gaseous trimethoxy(phenyl)silane (SiPh(OMe)3), C atom (bonded to H and 2 C; C-C 1.39 to 1.40 Å; one of 2 alike), molecule in isolation by r²SCAN ΔSCF on r²SCAN+rVV10 geometries => E<sub>B</sub>(C 1s) (E<sub>vac</sub> = 0, calibrated to one experimental line) 290.06 eV, XPS chemical shift of C 1s vs. C bonded to 4 H in CH<sub>4</sub>(g) -0.78 eV, initial-state contribution to the C 1s core-level shift relative to C bonded to 4 H in gas-phase CH<sub>4</sub> 0.78 eV, C 1s core-level shift minus its initial-state part, relative to C bonded to 4 H in gas-phase CH<sub>4</sub> -1.56 eV
uncovered (110) face of molybdenum, C atom (in CH3; bonded to 3 H, and to 3 Mo of the surface) of reacted AlHMe2 (split into CH3Al (on Mo), H (on Mo) and CH3 (on Mo)), adsorbed at an areal density of 0.89/nm² by r²SCAN ΔSCF on r²SCAN+rVV10 geometries (remark: its lab check passed, but had no case like this; other products may be lower) => C 1s core-electron binding energy (CEBE) from E<sub>F</sub> on a scale anchored to one measured line 284.19 eV
SiO<sub>2</sub> (amorphous, dried, strained and exposed Si, free OH: 1.4/nm²), C atom (in C2H6Ga; bonded to 3 H and Ga; one of 2 alike) of reacted GaMe3 (split into C2H6Ga (on O) and CH3 (on Si)), adsorbed at an areal density of 0.69/nm² by PBEsol ΔSCF on r²SCAN+rVV10 geometries (remark: its lab check passed, but had no case like this; one small patch, and a learned potential made the glass; the surface is metastable, as it has a lower form; other products may be lower) => C 1s BE (vs. E<sub>vac</sub> of the adsorbate-free surface, one-point calibration to experiment) 289.79 eV
clean RuAl(110) surface, C atom (bonded to H, 2 C and Zr; one of 5 alike) of intact adsorbed ZrCp(NMe2)3, adsorbed at an areal density of 1.00/nm² by PBEsol ΔSCF on r²SCAN+rVV10 geometries (remark: its lab check passed, but had no case like this; the hole is probably overscreened in this small cell; a charge-transfer final state, so the main line may lie higher) => C 1s core-electron binding energy (CEBE) from E<sub>F</sub> on a scale anchored to one measured line 284.98 eV
Si(100)-(2×1), with one NH2 and one H on each dimer, and every NH2 on the same side of the row, C atom (bonded to 3 H and In; one of 3 alike) of intact adsorbed InMe3, coverage 0.85 per nm² by r²SCAN ΔSCF on r²SCAN+rVV10 geometries (remark: its lab check passed, but had no case like this) => C 1s BE (vs. E<sub>vac</sub> of the adsorbate-free surface, one-point calibration to experiment) 287.33 eV
amorphous Al<sub>2</sub>O<sub>3</sub> surface with OH at an areal density of 7.2 nm⁻², C atom (bonded to 2 H and 2 C; one of 2 alike) of intact adsorbed BuNH2, adsorbed at an areal density of 0.90/nm² by PBEsol ΔSCF on r²SCAN+rVV10 geometries (remark: one small patch, and a learned potential made the glass; the surface is metastable, as it has a lower form) => C 1s BE (vs. E<sub>vac</sub> of the adsorbate-free surface, one-point calibration to experiment) 290.36 eV
amorphous HfO<sub>2</sub> surface with OH at an areal density of 6.7 nm⁻², C atom (bonded to 3 F and C; C-F 1.33 to 1.38 Å, C-C 1.51 Å) of intact adsorbed hexafluoroacetylacetone (enol), adsorbed at an areal density of 0.84/nm² by HSE06 ΔSCF on r²SCAN+rVV10 geometries (remark: its lab check passed, but had no case like this; one small patch, and a learned potential made the glass; at best metastable, as a reacted form is lower; a bond of the surface opens; less sure, as electrons probably drifted into a level that the hole pulls down) => C 1s BE (vs. E<sub>vac</sub> of the adsorbate-free surface, one-point calibration to experiment) 297.84 eV
gaseous benzaldehyde, C atom (bonded to 3 C), molecule in isolation by RPBE ΔSCF on r²SCAN+rVV10 geometries => E<sub>B</sub>(C 1s) (E<sub>vac</sub> = 0, calibrated to one experimental line) 290.66 eV, XPS chemical shift of C 1s vs. C bonded to 4 H in CH<sub>4</sub>(g) -0.18 eV
uncovered (110) face of tungsten, C atom (bonded to H, N and C) of intact adsorbed pyridine, adsorbed at an areal density of 0.88/nm² by RPBE ΔSCF on r²SCAN+rVV10 geometries (remark: its lab check passed, but had no case like this) => C 1s core-electron binding energy (CEBE) from E<sub>F</sub> on a scale anchored to one measured line 285.15 eV
(2×2) phase of fcc-site O on Ir(111) at 1/4 ML coverage, C atom (bonded to 3 H and Pt; 4.3 Å above the adsorbate-free surface's top heavy atom; one of 2 alike) of intact adsorbed Pt(MeCp)Me3, adsorbed at an areal density of 0.98/nm² by RPBE ΔSCF on r²SCAN+rVV10 geometries (remark: its lab check passed, but had no case like this; a charge-transfer final state, so the main line may lie higher) => C 1s core-electron binding energy (CEBE) from E<sub>F</sub> on a scale anchored to one measured line 284.06 eV
amorphous Si3N4 with 4.3 NH2 and 4.3 NH per nm², C atom (in C9H10O2Ru; bonded to 2 H, C and Ru) of reacted RuCpEt(CO)2 (inserted into a surface Si-N bond), coverage 0.86 per nm² by r²SCAN ΔSCF on r²SCAN+rVV10 geometries (remark: its lab check passed, but had no case like this; one small patch, and a learned potential made the glass; the surface is metastable, as it has a lower form; other products may be lower) => C 1s BE (vs. E<sub>vac</sub> of the adsorbate-free surface, one-point calibration to experiment) 287.35 eV
gaseous 1-methylcyclopentadiene (MeCpH), C atom (bonded to 3 C), molecule in isolation by PBEsol ΔSCF on r²SCAN+rVV10 geometries => E<sub>B</sub>(C 1s) (E<sub>vac</sub> = 0, calibrated to one experimental line) 290.21 eV, XPS chemical shift of C 1s vs. C bonded to 4 H in CH<sub>4</sub>(g) -0.63 eV